Calculated properties

Ge(111), with one H on each top Ge atom, etch step (*Ge)GeF3 + HF(g) + HF(g) → *GeH + GeF4(g) + HF(g) (HF breaking the last Ge-Ge back bond, with a second HF as the proton's relay; once the site has reacted with 2 HF), 1.25 nm² cell; r²SCAN+rVV10 (remark: its k-points omit Γ, so the gap may be too wide; may include the relief of strain in an etched pit; other bonds change too; the product probably lies well above its usual form); slab HOMO energy vs. vacuum after reaction, with any gas-phase product removed -4.65 eV; lowest unoccupied energy level of the slab relative to vacuum after the reaction step and removal of any gaseous product -3.21 eV
2H-MoTe2 (space group P63/mmc), interstitial Pt, in the growth that favours it most, with chemical potentials relative to the elements of -0.57 eV for Pt; r²SCAN+rVV10 with HSE06 band edges (remark: a lower state may be missing; the defect may not keep this charge in a larger cell; not checked against measurements); E_f(q = +2, EF = E_VBM) 1.89 eV; E_f(q = +1, EF = E_VBM) 1.70 eV; E_f(q = -1, EF = E_VBM) 3.52 eV
Si at the Σ3 (111)[1-10] symmetric tilt grain boundary in bcc W, 1.44 solute atoms per nm²; DFT-PBEsol (remark: the same calculation in r2SCAN missed its lab check); segregation energy at the most stable site, relative to the most stable site in bulk W (negative = bound) -1.40 eV
atomic N adsorbed on β-Si3N4(0001) with 6.0 Si-H and 6.0 NH per nm², 0.67/nm² coverage; rev-vdW-DF2//r²SCAN+rVV10 (remark: not checked against measurements; at best metastable, as a reacted form is lower in r2SCAN+rVV10; a bond of the surface opens); binding energy to the surface (negative if bound) -2.20 eV; adsorption energy referenced to half a gas-phase N2 molecule 2.96 eV
amorphous Si2N2O with 1.7 NH2, 3.4 OH and 3.4 NH per nm², etch step (*NH)(*O)SiF2 + HF(g) + H2O(g) → (*NH)SiF3 + *OH + H2O(g) (HF breaking the Si-O back bond, with H2O as the proton's relay; once the site has reacted with 1 HF), at the Si that starts bonded to F at 1.58, F at 1.60, O at 1.62 and N at 1.68 Å, whose 1.62 Å bond breaks, 1.18 nm² cell; RPBE//r²SCAN+rVV10 (remark: not checked against measurements; a better way to the gas may need less; its edge-sharing tetrahedra may be unusually reactive; one patch of a glass that a learned potential made; one site of one small amorphous model; the surface is metastable, as it has a lower form); desorption energy of the gas-phase product -0.18 eV
reaction Mo(CH2CHCH2)Cp(CO)2* → MoCp(CO)2* + CH2CHCH2* on Mo(321) precovered with 10.8 H per nm², 1.67 nm² surface supercell; rev-vdW-DF2; Mo–C distance in the transition state, breaking bond 3.39 angstrom; imaginary frequency of the transition state (magnitude, rigid slab) 37 1/cm; net Bader charge of the adsorbate at the transition state -2.09 e; zero-point energy contribution to the forward activation barrier 0.11 eV
N_2O≡Si• dangling bond with added H, near the Si2N2O/Si(001) interface, in the amorphous Si2N2O, 3.4 Å away from interface 2; DFT-r2SCAN (remark: one site in one model; this method missed its lab check); Si–H bond length in charge state 0 1.432 angstrom; harmonic Si-H stretching-mode wavenumber (q = 0) 2562 1/cm; fundamental Si-H stretch frequency (anharmonic), charge state 0 2514 1/cm; harmonic Si-D stretch wavenumber at charge state 0 1843 1/cm; anharmonic ν(Si-D), q = 0 1818 1/cm
NiSi2 (nickel disilicide) (space group Fm-3m, No. 225), Rh hopping between interstitial positions; optB86b-vdW on r²SCAN geometries (remark: not checked against measurements); 3D migration barrier 2.56 eV; formation energy of the highest transition state for Rh migration, referenced to bulk Rh 2.76 eV
V_O near the orthorhombic Hf0.5Zr0.5O2(100)/amorphous Al2O3 interface, d = 4.2 Å from interface 1 into a-Al2O3, local coordination 3 × Al; DFT-HSE06 (remark: one site in one model); total spin moment in charge state 0 0.00 μB; shortest distance between Al atoms on opposite sides of the vacancy, charge state 0 2.70 angstrom
bare AlN(10-10) surface, surface Al atom (bonded to 3 N, and to F of the adsorbate; 0.2 Å below the adsorbate-free surface's top heavy atom; one of 2 alike) beside intact adsorbed hexafluoroacetylacetone (enol), adsorption density 1.08 nm⁻²; PBEsol ΔSCF on r²SCAN+rVV10 geometries (remark: its lab check passed, but had no case like this; at best metastable, as a reacted form is lower); XPS chemical shift of Al 2p3/2 from the substrate component 0.76 eV
Au (gold) (space group Fm-3m, No. 225), substitutional Bi; RPBE on r²SCAN geometries (remark: not checked against measurements); Bi defect formation energy (reference: elemental bulk Bi) 0.53 eV
Mg/La co-doped BaTiO3 perovskite (1 Mg replacing Ti and 2 La replacing Ba per 8 f.u.), minimum-energy arrangement among those tried, cell and ions relaxed to zero stress, Cm, pseudocubic directions a ≤ b ≤ c, single-domain state, fixed cell, 0 K; r²SCAN+rVV10 with PBEsol's Born charges and ε∞ (remark: this method missed its lab check; functionals disagree on whether it's polar; the cell is polar, so this may be a frozen ferroelectric's response); average static dielectric constant 137; total (electronic + ionic) dielectric constant along a 303; b-axis static k value 54.4; zero-frequency relative permittivity for E ∥ c 54.4
one V atom on a free-standing 1H-WSe2 sheet with an O impurity on one Se site of the upper surface, at its energetically most favourable site; r²SCAN+rVV10 (remark: a lower state that displaces an atom of the sheet isn't counted); shortest vanadium–selenium distance 2.55 angstrom
zinc-blende CdTe (space group F-43m), interstitial H next to interstitial H, charge 0, atom: Te with 4 Cd at 2.83 to 2.86 Å, 3.3 Å from the defect; PBEsol ΔSCF on r²SCAN geometries (remark: such values missed their lab check, which had only other elements); ΔBE(Te 3d) vs. defect-free bulk -0.03 eV
α-arsenic(III) telluride, Pt interstitial defect; r²SCAN+rVV10 with HSE06 band edges (remark: a lower state may be missing; a further charge may be stable; a charge may not be stable; this method missed its lab check); q_max (stable charge states) 4 e; q_min (lowest stable charge state) 0.00 e
fluorinated α-Al2O3(0001), with 15.3 bridging F per nm², recoil ejection of F from the surface, kick 50° from the outward normal at a random open azimuth to the F atom, which has 2 F-Al bonds to the surface and is outermost, 1.37 nm² cell at 0 K; r²SCAN molecular dynamics (remark: not checked against measurements); threshold recoil energy 13.2 eV; threshold recoil energy as a multiple of the removal energy without relaxation 1.68
monoclinic HfO2 (space group P21/c), Al on Hf's site next to La on Hf's site, charge -1, spin 1/2, about C1 symmetry, nucleus: La with 8 O at 2.23 to 3.26 Å, part of the defect, 2.47 Å from the atom with the most spin; r²SCAN on HSE06 geometries (remark: this charge is never the stable one; the isotropic part lacks core polarization); isotropic hyperfine constant a_iso of ¹³⁹La 99.7 MHz; ¹³⁹La dipolar hyperfine term A_dip (A∥ = A_iso + 2A_dip) 22.0 MHz
amorphous Ga-Zn oxide (Ga:Zn = 1:5), O atom (bonded to 1 Ga and 3 Zn; to 1 Ga and 2 Zn without the defect; 3.69 Å from the defect) at an O vacancy (charge 0; the missing O was bonded to 1 Ga and 3 Zn; nearest metals Ga at 1.4 Å, Zn at 1.7 Å, Zn at 2.0 Å, Zn at 2.3 Å and Zn at 3.4 Å); HSE06 on r²SCAN geometries (remark: such values missed their lab check; a learned potential made the glass); ¹⁷O quadrupole coupling C_Q (eQV_zz/h) -1.18 MHz
reaction Ti(CH3CH(CH3)O)4(g) + 2 Al(CH3)3(g) → TiAl(s) + Al(CH3CH(CH3)O)(CH3)2(g) + 5/6 CH3CH2CH3(g) + 13/6 CH3CHCH2(g) + 1/3 CH3CCH(g) + 3 CO(g) + 6 H2(g); rev-vdW-DF2 (remark: this method missed its lab check, putting depositions too far uphill); ΔE_rxn (electronic) 10.63 eV; Gibbs reaction energy at 200 °C, all gases at 1 bar each 2.67 eV; Gibbs reaction energy at 300 °C, all gases at 1 bar each 1.30 eV; Gibbs reaction energy at 400 °C, all gases at 1 bar each -0.06 eV
alpha-quartz silicon dioxide (space group P3221, No. 154), Mg substitutional on Si paired with a Ge substitutional on Si, lowest-energy configuration for each charge state; DFT-HSE06 (remark: its two charges lie on unlike sites or axes; not checked against measurements); (1−/0) CTL above the VBM 2.32 eV
amorphous In-Ga oxide (In:Ga = 1:1), O atom (bonded to 1 In and 2 Ga; 2.58 Å from the defect) at interstitial H (charge -1; as H on metal; nearest metals Ga at 1.7 Å, Ga at 2.0 Å, In at 3.1 Å, In at 3.1 Å and In at 3.3 Å); DFT-r2SCAN (remark: such values missed their lab check; a learned potential made the glass; usually not the lowest form at this charge); ¹⁷O quadrupole coupling C_Q (eQV_zz/h) 5.25 MHz; EFG tensor asymmetry 0.41
amorphous gallium zinc oxide with an atomic Ga:Zn ratio of 5:1, O atom (bonded to 3 Ga at 1.81 to 1.93 Å), undefected host, quenched structure no. 5; HSE06 on r²SCAN geometries (remark: such values missed their lab check; a learned potential made the glass); ¹⁷O quadrupole coupling C_Q (eQV_zz/h) 5.76 MHz
thermal (plasma-free) ALD of Ru on Ru(10-15), Ru(chd)(CO)3 + O2 chemistry, doses: 10 Pa for 2 s then 100 Pa for 10 s, with 5 s purges, chd: 1,3-cyclohexadiene; a mean-field microkinetic model on optB88-vdW//rev-vdW-DF2 (worse than guessing on published processes) (remark: this model missed its lab check; every site acts as a step edge in the model; the precursor already loosens a ligand as it lands; the model has no sink for the precursor's carbon, so any that stays limits growth; saturation is unsure, as dense layers rebuild the surface; no growth of Ru, with solid RuO2 favoured; that may be false, as this functional puts deposition too far uphill); net Ru GPC at 100 °C 0.00 atoms/nm²
(111) face of silicon capped with hydrogen atoms, reaction Ga(CH3)3(g) + H* → Ga(CH3)2* + CH4(g) (exchange with a surface group; the two bonds swap partners) at a surface Si atom, surface cell area 1.15 nm²; transition-state theory on HSE06-D3(BJ)//r²SCAN+rVV10 (remark: not checked against measurements); log10 of the reaction rate per free site in s⁻¹ from the gas at 1 Torr and 400 °C -5.6; log10 of the reaction rate per free site in s⁻¹ from the gas at 1 Torr and 600 °C -4.2; log10 of the reaction rate per free site in s⁻¹ from the gas at 1 Torr and 800 °C -3.3; log10 of the reaction rate per free site in s⁻¹ from the gas at 1 Torr and 1000 °C -2.7; log₁₀ of the first-order rate constant for reaction from the adsorbed state, in s⁻¹, at 400 °C 2.9; log₁₀ of the first-order rate constant for reaction from the adsorbed state, in s⁻¹, at 600 °C 4.9